Computed values

According to r2SCAN, a •N≡Si2Ga dangling bond with an added F, near the interface of Si3N4 on polar-face GaN (GaN(0001)/a-Si3N4, Ga face, interface 1, distance 1.3 Å into a-Si3N4) (remark: one site in one model; shallow levels aren't counted; a lower structure may be missing; the passivant doesn't stay bonded at the defect; the defect moves or rebonds away from this site) has an equilibrium charge state with EF = E_VBM of GaN of -1 e and a stable defect charge state at EF = EC of GaN of -2 e. At the TASK level, a Ga-site vacancy close to the SiO2/GaN(1-100) interface (1.5 Å from the interface 2 plane, in GaN, coordinated to 4 N) (remark: one site in one model; shallow levels aren't counted; the defect moves or rebonds away from this site) shows an equilibrium charge state with EF = E_VBM of GaN of 3 e and a stable defect charge state at EF = EC of GaN of -3 e.